Ta2Nb2AsP3 (space group Pmm2, orthorhombic) was studied in MGGAC, where its density of states within about 0.2 eV of the Fermi energy equals 0.103 states/eV per atom.

Al (space group Cmcm) was studied in MS-PBEl, where its density of states within about 0.2 eV of the Fermi energy equals 0.379 states/eV per atom and its mean carrier speed at the Fermi energy equals 13.03 10⁵ m/s.

Within optB88-vdW, Sn5GeSi3C (space group Cm) (at 0.5 GPa) is found to have a density of states within about 0.2 eV of the Fermi energy of 0.053 states/eV per atom.

NiGe (nickel germanide) (space group P4/nmm, tetragonal) ((110)-plane biaxial strain: -1.5%) was studied in r2SCAN meta-GGA, where its density of states within about 0.2 eV of the Fermi energy equals 0.296 states/eV per atom, its mean carrier speed at the Fermi energy equals 6.013 10⁵ m/s, its E_strain equals 7.035 meV per atom and its mean in-plane stress σ_∥ (positive = tensile) equals -5.975 GPa.

Within GGA-PBEsol, MnRh intermetallic (space group Pm-3m, cubic) is found to have a density of states within about 0.2 eV of the Fermi energy of 0.772 states/eV per atom, a mean carrier speed at the Fermi energy of 4.105 10⁵ m/s, a spin polarization near the Fermi level of 76.60 % and a maximum atom-resolved spin moment of 3.385 μB. As measured, MnRh (tetragonal CuAu (L1_0) type, P4/mmm) has an ordered moment of 2.3 μB (for Mn, 77 K, neutron diffraction).

Within optB88-vdW, LaCo4Al3 intermetallic (space group R-3m, rhombohedral) is found to have a density of states within about 0.2 eV of the Fermi energy of 0.743 states/eV per atom.

rutile OsO2 (shear strain of +1.8% between the [110] and [001] directions) was studied in r2SCAN-L, where its density of states within about 0.2 eV of the Fermi energy equals 0.456 states/eV per atom, its E_strain equals 1.147 meV per atom and its shear component of the stress tensor equals 1.872 GPa.

PtCu3Ag2 (space group P-3m1) was studied in GGA-PBEsol, where its density of states within about 0.2 eV of the Fermi energy equals 0.334 states/eV per atom, its modulus of rigidity (Hill average) equals 58.81 GPa, its isotropic Young's modulus in the Voigt–Reuss–Hill (VRH) scheme equals 157.6 GPa, its C11 equals 268.8 GPa, its C12 equals 119.2 GPa and its C13 equals 108.7 GPa.

CrB-type NbB was studied in MS-B86bl, where its density of states within about 0.2 eV of the Fermi energy equals 0.234 states/eV per atom and its mean carrier speed at the Fermi energy equals 6.003 10⁵ m/s.

Within BLYP, CaCu2GeSi (space group I4mm) is found to have a density of states within about 0.2 eV of the Fermi energy of 0.327 states/eV per atom.

Within r2SCAN+D3(BJ), HfMo3C4 (space group Cmmm) (on the lattice of HfTa3C4) is found to have a density of states within about 0.2 eV of the Fermi energy of 0.559 states/eV per atom.

cubic ReO3 (space group Pm-3m, cubic) (pressurized to 6 GPa) was studied in HSEsol, where its density of states within about 0.2 eV of the Fermi energy equals 0.172 states/eV per atom and its mean carrier speed at the Fermi energy equals 10.90 10⁵ m/s.

Cu3Ir4Ge2 (copper iridium germanide) (space group P-3m1, trigonal) was studied in r2SCAN meta-GGA, where its density of states within about 0.2 eV of the Fermi energy equals 0.498 states/eV per atom.

Within HSE06 hybrid DFT, FeB-type TiSi (space group Pnma, orthorhombic) (shear strain of +3.38% between the [100] and [010] directions) is found to have a density of states within about 0.2 eV of the Fermi energy of 0.181 states/eV per atom, an E_strain of 8.314 meV per atom and a shear component of the stress tensor of 5.416 GPa.

LaHg3Al intermetallic (space group I4mm, tetragonal) ((001)-plane biaxial strain: +1%) was studied in WC, where its density of states within about 0.2 eV of the Fermi energy equals 0.436 states/eV per atom.

Hf2RhCu intermetallic (space group P4/mmm, tetragonal) was studied in DFT-LDA, where its density of states within about 0.2 eV of the Fermi energy equals 0.985 states/eV per atom and its mean carrier speed at the Fermi energy equals 3.474 10⁵ m/s.

ScAg2In intermetallic (space group Fm-3m, cubic) was studied in HSE06 hybrid DFT, where its density of states within about 0.2 eV of the Fermi energy equals 0.300 states/eV per atom and its mean carrier speed at the Fermi energy equals 7.603 10⁵ m/s.

Within SOGGA, Ag2HgPbS2Te2 (space group Fmm2, orthorhombic) is found to have a density of states within about 0.2 eV of the Fermi energy of 0.384 states/eV per atom.

La6Al2O (lanthanum aluminum oxide) (space group Fm-3m, cubic) (+1.5% axial strain along [110] at fixed cross-section) was studied in WC, where its density of states within about 0.2 eV of the Fermi energy equals 1.052 states/eV per atom.

Within DFT-LDA, HfTaAl2 intermetallic (space group Cmmm, orthorhombic) is found to have a density of states within about 0.2 eV of the Fermi energy of 0.566 states/eV per atom and a mean carrier speed at the Fermi energy of 4.969 10⁵ m/s.

Within rVV10, Ge3S2Se2Te2 (space group P3m1) (on the lattice of Hf3S2Se2Te2) is found to have a density of states within about 0.2 eV of the Fermi energy of 0.679 states/eV per atom.

L10 VIr was studied in optB88-vdW, where its density of states within about 0.2 eV of the Fermi energy equals 1.131 states/eV per atom and its mean carrier speed at the Fermi energy equals 4.404 10⁵ m/s.

Within WC, Ti3S (titanium sulfide) (space group R-3c, rhombohedral) is found to have a density of states within about 0.2 eV of the Fermi energy of 1.017 states/eV per atom.

Ti3NiRh2 intermetallic (space group P4/mmm, tetragonal) was studied in DFT-LDA, where its density of states within about 0.2 eV of the Fermi energy equals 1.250 states/eV per atom.